Compound & Symmetry & Functional & Result \\
\hline
BeCd$_{2}$O$_{3}$ & #36 & r2SCAN & root mean square displacement (RMSD) of O along the crystallographic a axis at 298 K 0.092 Å; RMS atomic displacement (O, b axis, 298 K) 0.088 Å; √⟨u_c²⟩ of O at 298 K 0.096 Å \\
Cr$_{8}$Cu$_{3}$Se$_{16}$Zn & #160 & r2SCAN & √⟨u_c²⟩ of Cu at 298 K 0.099 Å; √⟨u_⊥c²⟩ of Cu at 298 K 0.099 Å; √⟨u_c²⟩ of Zn at 298 K 0.099 Å; √⟨u_⊥c²⟩ of Zn at 298 K 0.098 Å; √⟨u_c²⟩ of Cr at 298 K 0.086 Å; √⟨u_⊥c²⟩ of Cr at 298 K 0.086 Å \\
CuAu-I ordered InGaAs2 & P-4m2 & r2SCAN+rVV10 & √⟨u_c²⟩ of In at 298 K 0.103 Å; √⟨u_⊥c²⟩ of In at 298 K 0.105 Å; √⟨u_c²⟩ of Ga at 298 K 0.101 Å; √⟨u_⊥c²⟩ of Ga at 298 K 0.101 Å; √⟨u_c²⟩ of As at 298 K 0.094 Å; √⟨u_⊥c²⟩ of As at 298 K 0.095 Å \\
F$_{6}$MgNiSr & #163 & r2SCAN+U & √⟨u_c²⟩ of Sr at 298 K 0.080 Å; √⟨u_⊥c²⟩ of Sr at 298 K 0.099 Å; √⟨u_c²⟩ of Mg at 298 K 0.102 Å; √⟨u_⊥c²⟩ of Mg at 298 K 0.087 Å; √⟨u_c²⟩ of Ni at 298 K 0.098 Å; √⟨u_⊥c²⟩ of Ni at 298 K 0.083 Å \\
O$_{10}$Si$_{3}$SrY$_{2}$ & #2 & r2SCAN & root mean square displacement (RMSD) of Si along the crystallographic a axis at 298 K 0.067 Å; RMS atomic displacement (Si, b axis, 298 K) 0.068 Å; √⟨u_c²⟩ of Si at 298 K 0.066 Å; root mean square displacement (RMSD) of O along the crystallographic a axis at 298 K 0.089 Å; RMS atomic displacement (O, b axis, 298 K) 0.090 Å; √⟨u_c²⟩ of O at 298 K 0.090 Å \\
BBaBiO$_{4}$ & #62 & r2SCAN & root mean square displacement (RMSD) of B along the crystallographic a axis at 298 K 0.106 Å; RMS atomic displacement (B, b axis, 298 K) 0.075 Å; √⟨u_c²⟩ of B at 298 K 0.095 Å; root mean square displacement (RMSD) of O along the crystallographic a axis at 298 K 0.127 Å; RMS atomic displacement (O, b axis, 298 K) 0.093 Å; √⟨u_c²⟩ of O at 298 K 0.101 Å \\
C$_{6}$H$_{4}$HgN$_{4}$S$_{2}$ & #15 & r2SCAN+rVV10 & root mean square displacement (RMSD) of Hg along the crystallographic a axis at 298 K 0.166 Å; RMS atomic displacement (Hg, b axis, 298 K) 0.146 Å; √⟨u_c²⟩ of Hg at 298 K 0.141 Å; root mean square displacement (RMSD) of C along the crystallographic a axis at 298 K 0.180 Å; RMS atomic displacement (C, b axis, 298 K) 0.158 Å; √⟨u_c²⟩ of C at 298 K 0.163 Å \\
AsH$_{2}$ScSr & #63 & r2SCAN & root mean square displacement (RMSD) of Sr along the crystallographic a axis at 298 K 0.083 Å; RMS atomic displacement (Sr, b axis, 298 K) 0.085 Å; √⟨u_c²⟩ of Sr at 298 K 0.097 Å; root mean square displacement (RMSD) of Sc along the crystallographic a axis at 298 K 0.080 Å; RMS atomic displacement (Sc, b axis, 298 K) 0.078 Å; √⟨u_c²⟩ of Sc at 298 K 0.077 Å \\
ZnMnCrS4 & Imma & r2SCAN & root mean square displacement (RMSD) of Cr along the crystallographic a axis at 298 K 0.080 Å; RMS atomic displacement (Cr, b axis, 298 K) 0.076 Å; √⟨u_c²⟩ of Cr at 298 K 0.082 Å; root mean square displacement (RMSD) of S along the crystallographic a axis at 298 K 0.088 Å; RMS atomic displacement (S, b axis, 298 K) 0.086 Å; √⟨u_c²⟩ of S at 298 K 0.090 Å \\
Cu$_{2}$KNbS$_{4}$ & #40 & r2SCAN & root mean square displacement (RMSD) of K along the crystallographic a axis at 298 K 0.264 Å; RMS atomic displacement (K, b axis, 298 K) 0.204 Å; √⟨u_c²⟩ of K at 298 K 0.228 Å; root mean square displacement (RMSD) of Cu along the crystallographic a axis at 298 K 0.143 Å; RMS atomic displacement (Cu, b axis, 298 K) 0.166 Å; √⟨u_c²⟩ of Cu at 298 K 0.121 Å \\
CsO$_{6}$Te$_{2}$ & #166 & r2SCAN & √⟨u_c²⟩ of Cs at 298 K 0.141 Å; √⟨u_⊥c²⟩ of Cs at 298 K 0.144 Å; √⟨u_c²⟩ of Te at 298 K 0.062 Å; √⟨u_⊥c²⟩ of Te at 298 K 0.059 Å; √⟨u_c²⟩ of O at 298 K 0.101 Å; √⟨u_⊥c²⟩ of O at 298 K 0.096 Å \\
Pd$_{5}$SeZn & #123 & r2SCAN & √⟨u_c²⟩ of Pd at 298 K 0.090 Å; √⟨u_⊥c²⟩ of Pd at 298 K 0.085 Å; √⟨u_c²⟩ of Zn at 298 K 0.094 Å; √⟨u_⊥c²⟩ of Zn at 298 K 0.097 Å; √⟨u_c²⟩ of Se at 298 K 0.076 Å; √⟨u_⊥c²⟩ of Se at 298 K 0.082 Å \\
HfZrSeS5 & Pm & r2SCAN+rVV10 & root mean square displacement (RMSD) of Hf along the crystallographic a axis at 298 K 0.087 Å; RMS atomic displacement (Hf, b axis, 298 K) 0.066 Å; √⟨u_c²⟩ of Hf at 298 K 0.086 Å; root mean square displacement (RMSD) of Zr along the crystallographic a axis at 298 K 0.083 Å; RMS atomic displacement (Zr, b axis, 298 K) 0.068 Å; √⟨u_c²⟩ of Zr at 298 K 0.087 Å \\
AsSr & #189 & r2SCAN+rVV10 & √⟨u_c²⟩ of Sr at 298 K 0.097 Å; √⟨u_⊥c²⟩ of Sr at 298 K 0.097 Å; √⟨u_c²⟩ of As at 298 K 0.094 Å; √⟨u_⊥c²⟩ of As at 298 K 0.101 Å \\
AlNOSr & #29 & r2SCAN & root mean square displacement (RMSD) of Sr along the crystallographic a axis at 298 K 0.123 Å; RMS atomic displacement (Sr, b axis, 298 K) 0.084 Å; √⟨u_c²⟩ of Sr at 298 K 0.091 Å; root mean square displacement (RMSD) of Al along the crystallographic a axis at 298 K 0.066 Å; RMS atomic displacement (Al, b axis, 298 K) 0.072 Å; √⟨u_c²⟩ of Al at 298 K 0.062 Å \\
C$_{3}$H$_{5}$AgOS$_{2}$ & #14 & r2SCAN+rVV10 & root mean square displacement (RMSD) of C along the crystallographic a axis at 298 K 0.162 Å; RMS atomic displacement (C, b axis, 298 K) 0.151 Å; √⟨u_c²⟩ of C at 298 K 0.161 Å; root mean square displacement (RMSD) of O along the crystallographic a axis at 298 K 0.169 Å; RMS atomic displacement (O, b axis, 298 K) 0.139 Å; √⟨u_c²⟩ of O at 298 K 0.173 Å \\